Task: estimate the r2SCAN-D4//ωB97X-D3(BJ) result for the gas-phase dissociative ionization e⁻ + SiMeBr2 → SiMeBr⁺ + Br + 2 e⁻ (remark: not checked against measurements).
Answer: thermodynamic threshold energy at 0 K 11.19 eV

Task: estimate the ωB97M-V//ωB97X-D3(BJ) result for the gas-phase dissociative ionization e⁻ + Mo(cod)(CO)3 → Mo(cod)(CO)2⁺ + CO + 2 e⁻ (cod: 1,5-cyclooctadiene) (remark: not checked against measurements; far from the other functionals).
Answer: thermodynamic threshold energy at 0 K 8.01 eV

Q: What does CCSD(T)//ωB97X-D3(BJ) give for the gas-phase dissociative electron attachment e⁻ + Ru(CO)(CNMe) → Ru(CNMe)⁻ + CO (CNMe: methyl isocyanide) (remark: not checked against measurements; some of this molecule's thresholds have a large triples correction; a ground state's spin is unsure; spin-contaminated)?
A: The thermodynamic threshold energy at 0 K is 0.98 eV.

Q: What does ωB97M-V//ωB97X-D3(BJ) give for the gas-phase dissociative ionization e⁻ + ZnH(vinyl) → ZnH⁺ + C2H3 + 2 e⁻ (remark: not checked against measurements)?
A: The thermodynamic threshold energy at 0 K is 11.28 eV.

Q: What does ωB97M-V//ωB97X-D3(BJ) give for the gas-phase electron-impact dissociative ionization AlH2Br + e⁻ → H⁺ + AlHBr + 2e⁻ (remark: not checked against measurements)?
A: The thermodynamic threshold energy at 0 K is 17.03 eV.

Task: estimate the ωB97M-V//ωB97X-D3(BJ) result for the gas-phase dissociative electron attachment e⁻ + ZnCl(OPh) → Zn(OPh)⁻ + Cl (remark: not checked against measurements).
Answer: thermodynamic threshold energy at 0 K 2.17 eV

Task: estimate the PBE0-D3(BJ)//ωB97X-D3(BJ) result for the gas-phase dissociative ionization e⁻ + Si(O)HMe → Si(O)H⁺ (rearranged) + CH3 + 2 e⁻ (remark: not checked against measurements).
Answer: thermodynamic threshold energy at 0 K 9.88 eV

Q: What does CCSD(T)//ωB97X-D3(BJ) give for the reaction SiFClI2(g) + e⁻ → SiClI2(g) + F⁻(g) (remark: not checked against measurements)?
A: The thermodynamic threshold energy at 0 K is 2.99 eV.

Task: estimate the r2SCAN-D4//ωB97X-D3(BJ) result for the capture of a free electron by vapor-phase InH3(PH3) with dissociation to InH3⁻ + PH3 (remark: not checked against measurements).
Answer: thermodynamic threshold energy at 0 K -0.23 eV

Q: What does B2GP-PLYP-D3(BJ)//ωB97X-D3(BJ) give for the gas-phase dissociative ionization e⁻ + MeCpH → MeCp⁺ + H + 2 e⁻ (parent molecule: 1-methylcyclopentadiene) (remark: this method's mean absolute error is over its lab check's limit; a ground state's spin is unsure)?
A: The thermodynamic threshold energy at 0 K is 11.23 eV.

Q: What does B2GP-PLYP-D3(BJ)//ωB97X-D3(BJ) give for the gas-phase dissociative electron attachment e⁻ + AlMe2(CH2tBu) → AlMe(CH2tBu) + CH3⁻ (remark: not checked against measurements)?
A: The thermodynamic threshold energy at 0 K is 3.48 eV.

Q: What does CCSD(T)//ωB97X-D3(BJ) give for the capture of a free electron by vapor-phase H3PO3 with dissociation to HOPHO⁻ + OH (parent molecule: phosphonic acid) (remark: not checked against measurements)?
A: The thermodynamic threshold energy at 0 K is 3.18 eV.

Q: What does B2GP-PLYP-D3(BJ)//ωB97X-D3(BJ) give for the gas-phase dissociative ionization e⁻ + CuCp(CNMe) → Cu(CNMe)⁺ + Cp + 2 e⁻ (CNMe: methyl isocyanide) (remark: not checked against measurements)?
A: The thermodynamic threshold energy at 0 K is 9.38 eV.

Q: What does CCSD(T)//ωB97X-D3(BJ) give for the gas-phase dissociative electron attachment e⁻ + SiEt(OMe)2 → SiEt(OMe) + OCH3⁻ (remark: not checked against measurements)?
A: The thermodynamic threshold energy at 0 K is 1.83 eV.

Q: What does CCSD(T)//ωB97X-D3(BJ) give for the gas-phase dissociative ionization e⁻ + Nb(O)Me2 → Nb(O)Me + CH3⁺ + 2 e⁻ (remark: not checked against measurements; some of this molecule's thresholds have a large triples correction)?
A: The thermodynamic threshold energy at 0 K is 12.81 eV.

Q: What does ωB97M-V//ωB97X-D3(BJ) give for the gas-phase dissociative electron attachment e⁻ + MoO(acac) → Mo(acac)⁻ + O (acac: acetylacetonato) (remark: not checked against measurements; a ground state's spin is unsure; spin-contaminated)?
A: The thermodynamic threshold energy at 0 K is 6.43 eV.

Q: What does r2SCAN-D4//ωB97X-D3(BJ) give for the gas-phase ion-pair formation e⁻ + MoCpBr → MoCp⁺ + Br⁻ + e⁻ (remark: not checked against measurements)?
A: The thermodynamic threshold energy at 0 K is 7.28 eV.

Task: estimate the PBE0-D3(BJ)//ωB97X-D3(BJ) result for the gas-phase dissociative electron attachment e⁻ + AlMe2(O2CH) → AlMe(O2CH)⁻ (rearranged) + CH3 (remark: not checked against measurements).
Answer: thermodynamic threshold energy at 0 K 2.52 eV

Task: estimate the CCSD(T)//ωB97X-D3(BJ) result for the gas-phase electron-impact dissociative ionization e + Y(SiH3)Cl2 → Y(SiH3)Cl⁺ + Cl + 2e (remark: not checked against measurements).
Answer: thermodynamic threshold energy at 0 K 11.79 eV

Q: What does PBE0-D3(BJ)//ωB97X-D3(BJ) give for the gas-phase dissociative electron attachment e⁻ + SnF4(PH3) → SnF3(PH3) + F⁻ (remark: not checked against measurements)?
A: The thermodynamic threshold energy at 0 K is 1.31 eV.

Q: What does CCSD(T)//ωB97X-D3(BJ) give for the gas-phase dissociative ionization e⁻ + PFCl2 → PCl2⁺ + F + 2 e⁻ (remark: not checked against measurements)?
A: The thermodynamic threshold energy at 0 K is 13.58 eV.

Task: estimate the B2GP-PLYP-D3(BJ)//ωB97X-D3(BJ) result for the gas-phase dissociative ionization e⁻ + Si(OH)(OMe)3 → Si(OH)(OMe)2 + OCH3⁺ (rearranged) + 2 e⁻ (remark: not checked against measurements).
Answer: thermodynamic threshold energy at 0 K 12.48 eV

Q: What does ωB97M-V//ωB97X-D3(BJ) give for the gas-phase electron-impact dissociative ionization Al(O)H + e⁻ → H⁺ + AlO + 2e⁻ (remark: not checked against measurements)?
A: The thermodynamic threshold energy at 0 K is 16.56 eV.

Task: estimate the PBE0-D3(BJ)//ωB97X-D3(BJ) result for the gas-phase ion-pair formation e⁻ + Et2S → CH3CH2SCH2CH2⁺ (rearranged) + H⁻ + e⁻ (parent molecule: diethyl sulfide) (remark: not checked against measurements).
Answer: thermodynamic threshold energy at 0 K 9.59 eV